When the hydrogen interstitial paired with boron on the silicon site (H_i–B_Si) in α-quartz SiO2 (P3221) (charge +1, spin 1/2, about C1 symmetry, nucleus: O with 1 B at 1.41 Å and 1 Si at 1.65 Å, 2.24 Å from the atom with the most spin) is calculated with PBEsol on HSE06 geometries (remark: HSE06, which gave the structure, may spread the hole too far), the isotropic ¹⁷O hyperfine coupling a is -10.7 MHz, the axial ¹⁷O hyperfine coupling b (A∥ = a + 2b) is -42.6 MHz, the quadrupole coupling eQVzz/h of ¹⁷O is 6.25 MHz and the net spin on the atom (in its Voronoi cell) is 0.266 electrons.